Calculated properties

Mo(C₆H₆)₂* → Mo(cyclo[CCHCHCHCHCH])(C₆H₆)* + H* on Mo(321) with 1.2 C₆H₆ per nm² adsorbed beforehand, in-plane cell area 1.67 nm²
functional: rev-vdW-DF2
remark: this method missed its lab check on clean surfaces' barriers; DFT didn't follow the whole path
Ea,app (from the gas-phase reactant): -4.16 eV

amorphous In-Ga-Zn oxide (In:Ga:Zn = 1:3:6), Zn atom (bonded to 4 O; 3.79 Å from the defect) at an O vacancy holding one H (charge -1; as H on metal; the missing O was bonded to 1 In, 1 Ga and 2 Zn; nearest metals Zn at 1.9 Å, Zn at 2.0 Å, Ga at 2.0 Å, In at 2.2 Å and Zn at 2.8 Å)
functional: DFT (r2SCAN)
remark: such values missed their lab check; a learned potential made the glass; it may ionize in a larger cell; metals trap two of the electrons, and in HSE06 such forms are almost never as stable as charge +1
electric quadrupole interaction constant C_Q(⁶⁷Zn): 26.6 MHz
asymmetry parameter η of the electric field gradient tensor: 0.81

a-InGaZnO₄ terminated by OH at an areal density of 6.9 nm⁻², band of the O-H stretch of hydrogen-bonded OH bonded to Ga and Hf (one mode per cell) at the reacting site after the step O-HfCl3* + H2O → O-HfCl2(OH)* + HCl (earlier: HfCl4 binds at O-H and loses Cl as HCl), in-plane cell area of 1.2 nm²
functional: rev-vdW-DF2
remark: not checked against measurements; one small patch, and a learned potential made the glass; other bonds also changed, which the equation doesn't show; the product may have lower forms
infrared intensity per cell for polarization perpendicular to the surface: 4.1 km/mol

amorphous In-Ga-Zn-O (In:Ga:Zn = 1:4:1), O atom (bonded to 1 In, 1 Ga and 2 Zn; 3.88 Å from the defect) at interstitial H (charge +1; as a hydroxyl; nearest metals Ga at 2.4 Å, Zn at 2.5 Å, In at 2.6 Å, In at 2.8 Å and Zn at 3.4 Å)
functional: HSE06 on r2SCAN geometries
remark: such values missed their lab check; a learned potential made the glass
¹⁷O quadrupole coupling constant (C_Q): 4.21 MHz

Ta₄N₃ (I4/mmm, no. 139), F trapped at a vacancy of N, most stable of the nonequivalent N vacancy sites
functional: r2SCAN+rVV10 on rescaled r2SCAN geometries
remark: not checked against measurements; includes the vacancy's move to another kind of site
log₁₀ cv for 50% F trapping at 100 °C (cv in vacancies per host atom): -14.9
log₁₀ cv for 50% F trapping at 400 °C (cv in vacancies per host atom): -8.2
log₁₀ cv for 50% F trapping at 800 °C (cv in vacancies per host atom): -5.0

rutile germanium oxide, Hᵢ–As_Ge pair, charge +1, spin 1/2, about C1 symmetry, nucleus: O with 2 Ge at 1.87 to 1.92 Å and 1 As at 1.95 Å, 1.95 Å from the atom with the most spin
functional: r2SCAN on HSE06 geometries
remark: this charge is never the stable one
e²qQ/h for ¹⁷O: 8.57 MHz
N↑ − N↓ in the atom's Voronoi cell: 0.116 electrons

elemental silicon (Si), Siᵢ–B_Si pair, net magnetization 1 μB (q = 0), 0 μB (q = -1)
functional: HISS
remark: one charge is never the lowest (negative U); such values missed their lab check
reorganization energy in charge state 0, from the optimized geometry of charge state -1: 0.29 eV
dimensionless Huang–Rhys coupling constant S for the defect relaxing in charge state 0 from its charge -1 geometry: 13
ħω_eff, charge state q = 0, along the 0/-1 configuration coordinate: 23 meV
reorganization energy in charge state -1, from the optimized geometry of charge state 0: 0.27 eV
dimensionless Huang–Rhys coupling constant S for the defect relaxing in charge state -1 from its charge 0 geometry: 12
ħω_eff, charge state q = -1, along the 0/-1 configuration coordinate: 22 meV

polar orthorhombic (Pca21) Hf0.5Zr0.5O2 with Be on 3.12% of the cation sites and compensating vacancies on 1.56% of the O sites, (001) film at 0% biaxial strain, one quasi-random Zr16Hf15BeO63 cell, uniform polarization reversal with the polar and spacer layers swapping roles
functional: HSE06 on r2SCAN+rVV10 geometries
calculated bandgap (at the transition state): 5.68 eV

a-InZnO (In:Zn = 1:5), O atom (neighbours Zn at 1.94 Å (which has 4 O), Zn at 2.02 Å (4 O), In at 2.11 Å (5 O), In at 2.31 Å (5 O); 2.4 Å from the defect) at an O vacancy (charge +2; the missing O was bonded to 2 In and 2 Zn; nearest metals Zn at 2.3 Å, Zn at 2.4 Å, In at 2.4 Å, In at 2.7 Å and Zn at 2.9 Å)
functional: DFT (r2SCAN)
remark: such values missed their lab check; a learned potential made the glass
¹⁷O quadrupole coupling constant (C_Q): -1.76 MHz
asymmetry parameter η of the electric field gradient tensor: 0.26

magnesium–nitrogen-vacancy complex, with magnesium on the boron sublattice, in a free-standing hexagonal BN monolayer
functional: rev-vdW-DF2
most stable charge state for EF at midgap: 0.00 e

3C-carborundum (F4̄3m, no. 216), V_Si–B_Si pair, 3C polytype, charge -1, spin 1, about Cs symmetry, nucleus: B with 4 C at 1.66 to 1.79 Å, part of the defect, 4.96 Å from the atom with the most spin
functional: hybrid DFT (HSE06)
remark: the ground state is unsure; may be spin-contaminated
N↑ − N↓ in the atom's Voronoi cell: 0.006 electrons
s-orbital spin population in the atom's PAW sphere: 0.003 electrons
atomic p spin population ρp (PAW sphere): 0.011 electrons

amorphous In-Ga oxide (In:Ga = 3:1), Ga atom (bonded to 5 O; 2.60 Å from the defect) at interstitial H (charge -1; as H on metal; nearest metals In at 1.8 Å, In at 2.3 Å, Ga at 2.4 Å, Ga at 2.6 Å and Ga at 2.9 Å)
functional: DFT (r2SCAN)
remark: not checked against measurements; a learned potential made the glass; it may ionize in a larger cell; usually not the lowest form at this charge; without the cell's charged background, about 0.2 eV higher per unit of positive charge; with the core hole its sign may differ
initial-state Ga 1s core-level binding energy shift relative to the Ga average in the defect-free film: -0.36 eV
Ga 1s binding energy shift in the initial-state approximation, relative to the same atom without the defect: -0.01 eV

interstitial O near the interface of Al2O3 on cation-terminated In0.5Ga0.5As(001), 0.7 Å into the In0.5Ga0.5As from interface 2, the lower cation-terminated (001) face of In0.5Ga0.5As against Al2O3, bonded to 1 As + 1 In at charge +2, bonded to 1 Al + 1 Ga + 1 In at charge -2
functional: hybrid DFT (HSE06)
remark: one site in one model; one charge is only metastable; this method missed its lab check; includes rebonding
vertical trap level above EV of In₀.₅Ga₀.₅As, charge state +1 → 0: 0.55 eV
structural relaxation energy after vertical charging, q = +1 to q = 0: 1.00 eV
mass-weighted displacement ΔQ between charge states +1 and 0: 14.1 amu^½ Å

AuCu (P4/mmm, no. 123), cleavage on the (001) plane, L1_0 structure, cleaved between layers 1.79 Å apart into Cu- and Au-terminated surfaces
functional: DFT (r2SCAN)
unrelaxed E_sep (opening δ = 1.4 Å): 2.005 J/m2
unrelaxed E_sep (opening δ = 1.9 Å): 2.408 J/m2
unrelaxed E_sep (opening δ = 2.6 Å): 2.686 J/m2
unrelaxed E_sep (opening δ = 3.6 Å): 2.818 J/m2
decohesion energy for complete rigid separation: 2.860 J/m2

OsSi (Pm-3m), free-standing 2.97 nm thick (111) film, 35 atomic layers, both faces Si-terminated
functional: PBEsol on rescaled r2SCAN geometries
remark: not checked against measurements
excess energy with respect to bulk at 0 K with diamond-cubic silicon as the reference for surplus atoms: 0.083 eV/atom
surface energy per nominal area at 0 K (excess atoms referenced to diamond-cubic Si): 1.56 J/m2

SiH₂Cl₂* dissociating to SiH₂Cl* + Cl* on Ni/Si-terminated NiSi(111) at 1.3 iPr-amd/nm², 1.54 nm² cell, iPr-amd: N,N'-diisopropylacetamidinate
functional: harmonic transition-state theory on r2SCAN+rVV10//rev-vdW-DF2
remark: the same calculation in rev-vdW-DF2 missed its lab check on clean surfaces' barriers
log10 of the forward rate constant in s⁻¹ at 200 °C: 6.4
log10 of the forward rate constant in s⁻¹ at 300 °C: 7.3
log10 of the forward rate constant in s⁻¹ at 400 °C: 8.0
300 °C reverse rate constant per site at unit coverages, log10(k/s⁻¹): -4.1
log₁₀ of the reaction probability per gas-surface collision at 300 °C, without blocking by the layer: -4.0

bare α-Al2O3(0001), reaction SiH2(NEt2)2 → SiH2(NEt2)* + NEt2* (dissociative adsorption), 1.37 nm² cell
functional: HSE06-D3(BJ)//r2SCAN+rVV10
calculated E_LUMO − E_HOMO of the thin slab before the step (surface states counted): 6.16 eV
slab HOMO energy vs. vacuum before reaction: -7.43 eV
E_LUMO − E_vac of the slab before reaction: -1.27 eV
calculated energy gap of the thin slab including surface states with the products bound to the surface: 3.25 eV

W_Mg-doped MgZnO₂ (Pmc2_1, 3.12% of Mg sites, 6.6×10^20 cm^-3), ordered alloy, periodic neutral dopants, undoped r2SCAN lattice, site symmetry m, no SOC
functional: TASK on r2SCAN geometries
remark: not checked against measurements; another form is close in energy, and other methods may prefer it
calculated mean energy of the majority-spin in-gap impurity band above the valence band maximum: 2.37 eV
calculated lower edge of the majority-spin in-gap impurity band relative to the VBM: 2.27 eV
calculated energy above Ev of the top of the majority-spin impurity band in the band gap: 2.47 eV
in-gap impurity band filling (majority spin): 100 %
in-gap IB weight on W (majority spin, ↑): 65 %
degree of localisation of the majority-spin in-gap impurity band on the atoms neighbouring W: 21 %

HfO₂ (polar orthorhombic, No. 29) doped with Ba and Nb on 6.25% and 12.5% of the cation sites respectively, cell and ions relaxed to zero stress, single Hf₂₆Nb₄Ba₂O₆₄ SQS cell
functional: r2SCAN+rVV10
remark: not checked against measurements
mean optical dielectric constant: 4.98

Si vacancy near the interface of nitrided SiO2 on Si(110), 2.7 Å into Si from interface 1, 4-fold Si-coordinated site
functional: hybrid DFT (HSE06)
remark: one site in one model; a nearby site is lower; a lower state of another sort isn't counted; the defect moves or rebonds away from this site; includes a wider rearrangement of the stack; its rebonding leaves an atom further out short of a bond; not converged with the cell's size; this method missed its lab check; includes rebonding
vertical trap level ET − EV(Si) for charge +1 → 0: 0.88 eV
structural relaxation energy after vertical charging, q = +1 to q = 0: 0.55 eV
vertical trap level ET − EV(Si) for charge 0 → +1: 0.06 eV
structural relaxation energy after vertical charging, q = 0 to q = +1: 0.26 eV
mass-weighted displacement ΔQ between charge states +1 and 0: 4.1 amu^½ Å

amorphous In-Ga-Zn-O (In:Ga:Zn = 3:2:1), O atom (bonded to 1 In and 2 Ga; 3.54 Å from the defect) at interstitial H (charge +1; as a hydroxyl; nearest metals Ga at 2.4 Å, In at 2.6 Å, Ga at 2.7 Å, Ga at 3.1 Å and Ga at 3.2 Å)
functional: HSE06 on r2SCAN geometries
remark: such values missed their lab check; a learned potential made the glass; includes a lasting rearrangement of the glass
¹⁷O quadrupole coupling constant (C_Q): 5.68 MHz

saddle point for the gas-phase ZrCl₄ + CH₃CH₂OH → Zr(CH₃CH₂O)Cl₃ + HCl protonolysis reaction, singlet pathway
functional: ωB97X-D3(BJ)
modulus of the imaginary frequency ω‡: 444 cm⁻¹
Hirshfeld charge of the first reactant fragment: -0.05 e

the reaction NH3* → NH2* + H* on Ir(111) precovered with 1.2 (Cp) per nm², 1.61 nm² cell
functional: rev-vdW-DF2
remark: this method missed its lab check on clean surfaces' barriers; the clean surface's cell may differ in width
change in transition-state energy from the clean surface, with both energies relative to the gas: 0.19 eV

Ge(001)-(2×1) with all other surface sites capped by H, reaction SnCl2(g) → SnCl2* (addition to dangling bonds; the Sn atom bridges the two sites) at the two atoms of one dimer (bare Ge and bare Ge), A = 2.56 nm² per surface cell
functional: HSE06-D3(BJ)//r2SCAN+rVV10
remark: r2SCAN+rVV10 missed its lab check on barriers; a barrierless path may exist; a lower path may exist
ΔE‡ (from the adsorbed state): 1.01 eV
apparent activation energy (TS relative to the separated reactants): -1.02 eV
reverse activation energy: 0.34 eV

fluorinated anatase TiO2(101), with 5.2 terminal F and 5.2 bridging F per nm², after adsorbing 0.9 HF per nm², surface area of 1.16 nm² per cell
functional: r2SCAN+rVV10
remark: from a provisional projection
⟨ICOHP⟩ of F–H bonds, added F bound to 1 H: -9.40 eV
ICOBI-derived mean bond order of F–H bonds formed by added F having 1 H in the first coordination shell: 0.70

a-InZnO (In:Zn = 2:1), O atom (bonded to 3 In and 1 Zn; 3.93 Å from the defect) at interstitial H (charge -1; as H on metal; nearest metals In at 1.8 Å, In at 2.1 Å, In at 2.4 Å, Zn at 3.0 Å and Zn at 3.1 Å)
functional: HSE06 on r2SCAN geometries
remark: such values missed their lab check; a learned potential made the glass; usually not the lowest form at this charge
¹⁷O quadrupole coupling constant (C_Q): -2.76 MHz

gaseous GeBrI3, name: bromotriiodogermane
functional: binary-encounter-Bethe (BEB) theory on G0W0 levels//ωB97X-D3(BJ)
remark: not checked against measurements
total ionisation cross section σ_ion for 70 eV electrons: 23.5 Å²
total ionisation cross section σ_ion for 100 eV electrons: 21.4 Å²
total ionisation cross section σ_ion for 200 eV electrons: 15.4 Å²
total ionisation cross section σ_ion for 500 eV electrons: 8.38 Å²
total ionisation cross section σ_ion for 1000 eV electrons: 4.92 Å²

the reaction Al(acac)I* → Al(acac)* + I* on Al/Cu-terminated θ-CuAl2(101), acac: acetylacetonate
functional: harmonic transition-state theory on RPBE//rev-vdW-DF2
log10 of the forward rate constant in s⁻¹ at 200 °C: 11.8
log10 of the forward rate constant in s⁻¹ at 300 °C: 12.2
log10 of the forward rate constant in s⁻¹ at 400 °C: 12.6
300 °C reverse rate constant per site at unit coverages, log10(k/s⁻¹): 13.1

N2H4 adsorbed on bare Al(111), coverage 0.91 per nm², intact
functional: r2SCAN+rVV10
remark: some Bader basins are ill defined
sum of the net atomic Bader charges over the adsorbate: -0.09 e

amorphous In-Ga-Zn oxide (In:Ga:Zn = 2:3:1), O atom (bonded to 3 In and 1 Ga; 3.11 Å from the defect) at an O vacancy holding one H (charge +1; as H on metal; the missing O was bonded to 1 In, 1 Ga and 1 Zn; nearest metals In at 1.7 Å, Zn at 2.1 Å, Ga at 2.4 Å, In at 3.2 Å and In at 3.4 Å)
functional: HSE06 on r2SCAN geometries
remark: such values missed their lab check; a learned potential made the glass; includes a lasting rearrangement of the glass; the sign means little, as η is near 1
¹⁷O quadrupole coupling constant (C_Q): -2.53 MHz

aminated m-HfO₂(001) with 3.8 bridging NH₂/nm² and 3.8 bridging OH/nm², surface Hf atom (bonded to 5 O, and to F of the adsorbate; 1.4 Å below the adsorbate-free surface's top heavy atom) beside reacted WF6 (split into F5H2NW (with NH2 from the slab, on Hf and O) and F (on Hf)), coverage 0.95 × 10¹⁴ cm⁻²
functional: r2SCAN ΔSCF on r2SCAN+rVV10 geometries
remark: its lab check passed, but had no case like this; the surface is metastable, as it has a lower form; its calibration, in a metal, may not carry over; other products may be lower; less sure for a transition metal in a compound
Hf 4f7/2 core-level binding energy (CLBE, from the surface's pre-adsorption vacuum level, aligned to one measured peak): 20.81 eV

reaction CoCp(CO)2* → Co(cyclo[CCHCHCHCH])(CO)2* + H* on Co/Si-terminated CoSi(100) precovered with 20.5 Co per nm², in-plane cell area 1.56 nm²
functional: harmonic transition-state theory on RPBE//rev-vdW-DF2
remark: may include the slab's own magnetism; a pose with a barely broken bond is lower; an adsorbate's ring lies on the surface, and has nearly left its metal; an adsorbed state may be short-lived; it may split as it lands; may be too fast, as any rise to the separated fragments isn't counted
log10 of the forward rate constant in s⁻¹ at 200 °C: 3.4
log10 of the forward rate constant in s⁻¹ at 300 °C: 4.9
log10 of the forward rate constant in s⁻¹ at 400 °C: 6.0